Computed values

Crystal	Space group	Functional	Formation energy referenced to the F-43m phases of TiIrAs and TiCoAs [meV atom⁻¹]
tetragonal Ti₂CoIrAs₂	P-4m2	RPA@r2SCAN	26.53